Relaxed structures from a DFT study of SiHI2 adsorbed on Ru/Si-terminated CsCl-type RuSi(110) precovered with 5.1 I per nm²

They can include metastable forms and reference structures, such as a clean host or a free molecule. Learned potentials proposed many of the starting structures, and made any amorphous part.

A slab (HI7Ru32Si33), relaxed in rev-vdW-DF2 with the first 32 atoms held:
73
Lattice="10.1525 0 0 -3.3842 9.5719 0 0 0 22.5" pbc="T T F"
Ru 0.846 1.196 6
Si 3.384 1.196 6
Ru 5.922 1.196 6
Si 8.46 1.196 6
Si 0 3.59 6
Ru 2.538 3.59 6
Si 5.076 3.59 6
Ru 7.614 3.59 6
Ru -0.846 5.982 6
Si 1.692 5.982 6
Ru 4.23 5.982 6
Si 6.768 5.982 6
Si -1.692 8.375 6
Ru 0.846 8.375 6
Si 3.384 8.375 6
Ru 5.922 8.375 6
Si 0 0 8.072
Ru 2.538 0 8.072
Si 5.076 0 8.072
Ru 7.614 0 8.072
Ru -0.846 2.393 8.072
Si 1.692 2.393 8.072
Ru 4.23 2.393 8.072
Si 6.768 2.393 8.072
Si -1.692 4.786 8.072
Ru 0.846 4.786 8.072
Si 3.384 4.786 8.072
Ru 5.922 4.786 8.072
Ru -2.538 7.179 8.072
Si 0 7.179 8.072
Ru 2.538 7.179 8.072
Si 5.076 7.179 8.072
Ru 0.812 1.222 10.105
Ru 5.904 1.196 10.106
Ru 2.522 3.609 10.145
Ru 7.606 3.587 10.113
Ru -0.812 5.959 10.11
Ru 0.889 8.346 10.136
Si -1.691 8.384 10.14
Si 3.391 8.385 10.108
Ru 5.92 8.373 10.099
Si 3.387 1.215 10.182
Si 8.43 1.194 10.17
Si -0.028 3.567 10.167
Si 5.077 3.581 10.218
Si 1.708 5.983 10.207
Ru 4.227 5.977 10.167
Si 6.793 5.974 10.178
Ru -2.467 7.216 12.111
Ru 4.126 9.475 12.119
Ru -0.865 9.558 12.089
Si 10.058 0.058 12.185
Si 1.686 2.414 12.199
Ru 4.196 2.39 12.197
Si 6.752 2.357 12.181
Ru 9.247 2.375 12.203
Si -1.684 4.84 12.242
Ru 5.991 4.806 12.216
Si 5.168 7.143 12.174
Si 0.005 7.214 12.169
Si 3.454 4.74 12.263
Ru 0.783 4.757 12.254
Si 1.624 9.569 12.347
Ru 2.508 7.093 12.402
H 0.551 4.579 13.946
Si 1.622 5.864 14.285
I -2.351 8.816 14.451
I 3.996 8.198 14.573
I 4.618 1.369 14.761
I 6.627 4.948 14.841
I 9.228 2.346 14.909
I 3.043 4.533 15.836
I 0.229 6.99 16.024

A slab (HI7Ru32Si33), relaxed in rev-vdW-DF2 with the first 32 atoms held:
73
Lattice="10.1525 0 0 -3.3842 9.5719 0 0 0 22.5" pbc="T T F"
Ru 0.846 1.196 6
Si 3.384 1.196 6
Ru 5.922 1.196 6
Si 8.46 1.196 6
Si 0 3.59 6
Ru 2.538 3.59 6
Si 5.076 3.59 6
Ru 7.614 3.59 6
Ru -0.846 5.982 6
Si 1.692 5.982 6
Ru 4.23 5.982 6
Si 6.768 5.982 6
Si -1.692 8.375 6
Ru 0.846 8.375 6
Si 3.384 8.375 6
Ru 5.922 8.375 6
Si 0 0 8.072
Ru 2.538 0 8.072
Si 5.076 0 8.072
Ru 7.614 0 8.072
Ru -0.846 2.393 8.072
Si 1.692 2.393 8.072
Ru 4.23 2.393 8.072
Si 6.768 2.393 8.072
Si -1.692 4.786 8.072
Ru 0.846 4.786 8.072
Si 3.384 4.786 8.072
Ru 5.922 4.786 8.072
Ru -2.538 7.179 8.072
Si 0 7.179 8.072
Ru 2.538 7.179 8.072
Si 5.076 7.179 8.072
Ru 0.845 1.196 10.126
Ru 5.913 1.194 10.113
Ru 2.513 3.613 10.139
Ru 7.638 3.567 10.096
Ru -0.807 5.967 10.13
Ru 4.199 5.996 10.141
Si 6.798 5.98 10.145
Si 3.387 8.386 10.095
Ru 5.934 8.368 10.081
Si 3.382 1.222 10.205
Si 8.451 1.183 10.178
Si -0.014 3.552 10.167
Si 5.085 3.58 10.178
Si 1.696 5.986 10.216
Si -1.691 8.384 10.192
Ru 0.851 8.365 10.163
Ru 5.976 4.825 12.113
Ru 7.581 7.177 12.137
Ru 4.154 9.467 12.098
Ru 2.515 0.043 12.216
Si 5.02 0.025 12.212
Ru 9.262 2.336 12.215
Si 1.715 2.445 12.244
Ru 4.226 2.451 12.172
Si -1.671 4.752 12.192
Si 3.448 4.77 12.241
Si -0.049 7.242 12.218
Si 5.119 7.168 12.152
Si 6.727 9.536 12.193
Si 6.772 2.377 12.288
Ru 0.791 4.752 12.27
Ru 2.482 7.114 12.387
H 0.591 4.567 13.968
Si 1.643 5.872 14.285
I 7.152 5.672 14.54
I 3.978 8.229 14.581
I 5.39 1.994 14.682
I 2.056 0.347 14.849
I 9.252 2.301 14.908
I 3.208 4.623 15.777
I 0.251 6.94 16.045

A slab (HI7Ru32Si33), relaxed in rev-vdW-DF2 with the first 32 atoms held:
73
Lattice="10.1525 0 0 -3.3842 9.5719 0 0 0 22.5" pbc="T T F"
Ru 0.846 1.196 6
Si 3.384 1.196 6
Ru 5.922 1.196 6
Si 8.46 1.196 6
Si 0 3.59 6
Ru 2.538 3.59 6
Si 5.076 3.59 6
Ru 7.614 3.59 6
Ru -0.846 5.982 6
Si 1.692 5.982 6
Ru 4.23 5.982 6
Si 6.768 5.982 6
Si -1.692 8.375 6
Ru 0.846 8.375 6
Si 3.384 8.375 6
Ru 5.922 8.375 6
Si 0 0 8.072
Ru 2.538 0 8.072
Si 5.076 0 8.072
Ru 7.614 0 8.072
Ru -0.846 2.393 8.072
Si 1.692 2.393 8.072
Ru 4.23 2.393 8.072
Si 6.768 2.393 8.072
Si -1.692 4.786 8.072
Ru 0.846 4.786 8.072
Si 3.384 4.786 8.072
Ru 5.922 4.786 8.072
Ru -2.538 7.179 8.072
Si 0 7.179 8.072
Ru 2.538 7.179 8.072
Si 5.076 7.179 8.072
Ru 0.817 1.212 10.096
Si 3.372 1.224 10.145
Ru 5.912 1.204 10.081
Ru 2.511 3.621 10.13
Ru 7.614 3.588 10.126
Ru -0.815 5.966 10.139
Ru 0.868 8.351 10.14
Si 3.393 8.381 10.096
Ru 5.924 8.366 10.113
Si 8.451 1.183 10.178
Si -0.031 3.564 10.168
Si 5.084 3.594 10.192
Si 1.694 5.987 10.216
Ru 4.219 5.985 10.164
Si 6.793 5.988 10.206
Si -1.704 8.381 10.178
Ru 2.556 0.065 12.113
Ru 4.241 2.361 12.138
Ru 4.158 9.464 12.098
Si 5.052 0.036 12.152
Si 6.748 2.342 12.193
Ru 9.267 2.333 12.215
Si 1.653 2.402 12.192
Si -1.651 4.823 12.244
Si 3.458 4.762 12.219
Ru 5.97 4.779 12.218
Si 5.12 7.136 12.212
Ru -2.48 7.194 12.172
Si -0.036 7.234 12.24
Ru 0.833 4.721 12.27
Si 6.752 9.569 12.287
Ru 2.49 7.106 12.385
H 0.72 4.48 13.968
Si 1.604 5.904 14.286
I 2.964 1.453 14.54
I 3.053 8.891 14.582
I 6.854 8.138 14.682
I 6.412 4.446 14.849
I 9.239 2.309 14.906
I -0.09 6.966 15.783
I 3.08 4.947 16.042

A slab (HI7Ru32Si33), relaxed in rev-vdW-DF2 with the first 32 atoms held:
73
Lattice="10.1525 0 0 -3.3842 9.5719 0 0 0 22.5" pbc="T T F"
Ru 0.846 1.196 6
Si 3.384 1.196 6
Ru 5.922 1.196 6
Si 8.46 1.196 6
Si 0 3.59 6
Ru 2.538 3.59 6
Si 5.076 3.59 6
Ru 7.614 3.59 6
Ru -0.846 5.982 6
Si 1.692 5.982 6
Ru 4.23 5.982 6
Si 6.768 5.982 6
Si -1.692 8.375 6
Ru 0.846 8.375 6
Si 3.384 8.375 6
Ru 5.922 8.375 6
Si 0 0 8.072
Ru 2.538 0 8.072
Si 5.076 0 8.072
Ru 7.614 0 8.072
Ru -0.846 2.393 8.072
Si 1.692 2.393 8.072
Ru 4.23 2.393 8.072
Si 6.768 2.393 8.072
Si -1.692 4.786 8.072
Ru 0.846 4.786 8.072
Si 3.384 4.786 8.072
Ru 5.922 4.786 8.072
Ru -2.538 7.179 8.072
Si 0 7.179 8.072
Ru 2.538 7.179 8.072
Si 5.076 7.179 8.072
Ru 0.855 1.19 10.122
Ru 5.911 1.21 10.093
Ru 2.502 3.605 10.118
Ru 7.655 3.571 10.113
Ru -0.839 5.977 10.13
Ru 4.218 5.976 10.088
Ru 0.814 8.395 10.117
Si 3.382 8.37 10.149
Ru 5.932 8.36 10.098
Si 3.368 1.211 10.199
Si 8.475 1.185 10.174
Si 0.002 3.581 10.212
Si 5.074 3.595 10.16
Si 1.689 5.991 10.207
Si 6.769 5.98 10.187
Si -1.696 8.376 10.219
Ru 4.231 2.471 12.144
Ru 5.906 4.752 12.11
Ru 2.577 7.216 12.141
Ru 4.211 9.524 12.104
Ru 2.544 0.022 12.234
Si 5.029 0.053 12.18
Ru -0.822 2.34 12.209
Si 6.852 2.351 12.205
Si -1.669 4.772 12.237
Si 3.348 4.835 12.231
Ru 7.614 7.129 12.186
Si -0.018 7.182 12.223
Si 6.754 9.542 12.2
Si 1.746 2.464 12.26
Ru 0.832 4.823 12.277
Si 5.079 7.141 12.297
I 5.61 3.082 14.514
I 2.93 8.744 14.517
Si 0.697 5.466 14.639
I 6.415 7.112 14.699
I 9.461 1.711 14.82
I 2.582 0.189 14.899
H 0.627 6.942 14.9
I 2.718 4.871 16.03
I -1.177 4.96 16.276

A slab (HI7Ru32Si33), relaxed in rev-vdW-DF2 with the first 32 atoms held:
73
Lattice="10.1525 0 0 -3.3842 9.5719 0 0 0 22.5" pbc="T T F"
Ru 0.846 1.196 6
Si 3.384 1.196 6
Ru 5.922 1.196 6
Si 8.46 1.196 6
Si 0 3.59 6
Ru 2.538 3.59 6
Si 5.076 3.59 6
Ru 7.614 3.59 6
Ru -0.846 5.982 6
Si 1.692 5.982 6
Ru 4.23 5.982 6
Si 6.768 5.982 6
Si -1.692 8.375 6
Ru 0.846 8.375 6
Si 3.384 8.375 6
Ru 5.922 8.375 6
Si 0 0 8.072
Ru 2.538 0 8.072
Si 5.076 0 8.072
Ru 7.614 0 8.072
Ru -0.846 2.393 8.072
Si 1.692 2.393 8.072
Ru 4.23 2.393 8.072
Si 6.768 2.393 8.072
Si -1.692 4.786 8.072
Ru 0.846 4.786 8.072
Si 3.384 4.786 8.072
Ru 5.922 4.786 8.072
Ru -2.538 7.179 8.072
Si 0 7.179 8.072
Ru 2.538 7.179 8.072
Si 5.076 7.179 8.072
Ru 0.853 1.195 10.094
Ru 5.944 1.177 10.113
Ru 2.525 3.613 10.109
Ru 7.627 3.581 10.124
Ru -0.862 5.996 10.125
Ru 4.242 5.979 10.114
Ru 0.861 8.364 10.099
Ru 5.924 8.373 10.128
Si 3.386 1.207 10.157
Si 8.46 1.194 10.212
Si -0.004 3.574 10.175
Si 5.098 3.584 10.189
Si 1.688 5.98 10.173
Si 6.765 5.978 10.213
Si -1.696 8.384 10.19
Si 3.409 8.383 10.172
Ru 2.562 0.06 12.127
Ru 4.186 2.376 12.133
Si 0.019 0.031 12.193
Ru -0.824 2.398 12.165
Si -1.691 4.808 12.219
Ru 0.804 4.827 12.198
Si 3.438 4.753 12.209
Ru 5.916 4.774 12.185
Ru 2.495 7.105 12.188
Si 5.016 7.116 12.248
Si -0.052 7.247 12.175
Ru 7.588 7.21 12.232
Si 1.725 9.503 12.204
Ru 4.212 9.537 12.229
Si 6.781 2.364 12.324
Si 1.671 2.453 12.307
H 0.805 4.89 13.966
Si 1.86 6.15 14.274
I 3.866 0.933 14.513
I 6.713 3.822 14.712
I 0.207 2.208 14.788
I 7.208 7.531 14.86
I 4.122 9.279 14.888
I 3.373 4.823 15.76
I 0.41 7.116 16.075

A slab (I5Ru32Si32), relaxed in rev-vdW-DF2 with the first 32 atoms held:
69
Lattice="10.1525 0 0 -3.3842 9.5719 0 0 0 22.5" pbc="T T F"
Ru 0.846 1.196 6
Si 3.384 1.196 6
Ru 5.922 1.196 6
Si 8.46 1.196 6
Si 0 3.59 6
Ru 2.538 3.59 6
Si 5.076 3.59 6
Ru 7.614 3.59 6
Ru -0.846 5.982 6
Si 1.692 5.982 6
Ru 4.23 5.982 6
Si 6.768 5.982 6
Si -1.692 8.375 6
Ru 0.846 8.375 6
Si 3.384 8.375 6
Ru 5.922 8.375 6
Si 0 0 8.072
Ru 2.538 0 8.072
Si 5.076 0 8.072
Ru 7.614 0 8.072
Ru -0.846 2.393 8.072
Si 1.692 2.393 8.072
Ru 4.23 2.393 8.072
Si 6.768 2.393 8.072
Si -1.692 4.786 8.072
Ru 0.846 4.786 8.072
Si 3.384 4.786 8.072
Ru 5.922 4.786 8.072
Ru -2.538 7.179 8.072
Si 0 7.179 8.072
Ru 2.538 7.179 8.072
Si 5.076 7.179 8.072
Ru 0.832 1.206 10.098
Ru 5.919 1.201 10.118
Ru 2.55 3.591 10.116
Ru 7.602 3.592 10.12
Ru -0.839 5.979 10.099
Ru 4.245 5.966 10.127
Ru 0.856 8.362 10.098
Ru 5.918 8.376 10.103
Si 3.392 1.192 10.183
Si 8.448 1.202 10.2
Si -0.001 3.595 10.17
Si 5.073 3.586 10.228
Si 1.705 5.98 10.209
Si 6.773 5.978 10.191
Si -1.691 8.375 10.158
Si 3.38 8.378 10.175
Ru -2.487 7.215 12.143
Ru -0.869 9.526 12.121
Si 10.084 0.056 12.202
Si 1.724 2.363 12.179
Ru 4.184 2.385 12.198
Si 6.792 2.373 12.238
Ru -0.817 2.459 12.177
Ru 0.805 4.758 12.174
Si 3.364 4.788 12.246
Ru 5.936 4.796 12.226
Si 8.433 4.836 12.19
Si 0.055 7.154 12.199
Ru 2.563 7.236 12.18
Si 5.137 7.15 12.194
Ru 4.185 9.538 12.169
Si 5.024 0.019 12.272
I 0.254 3.374 14.611
I 3.817 8.085 14.575
I -2.163 8.646 14.571
I 4.491 1.5 14.803
I 6.333 4.876 14.914
